Within PBEsol+SOC, RuPdSi$_{2}$ [Fm-3m] (with the lattice vectors of RuPdGa$_{2}$) is found to have a DOS near E$_{F}$ (about ±0.2 eV) of 0.945 states/eV per atom and a ⟨v$_{F}$⟩ of 3.689 10⁵ m/s.

YAg$_{2}$Zn$_{2}$ [I4/mmm] ((110) plane strained biaxially by +1.2%) was studied in DFT-LDA, where its DOS near E$_{F}$ (about ±0.2 eV) equals 0.552 states/eV per atom.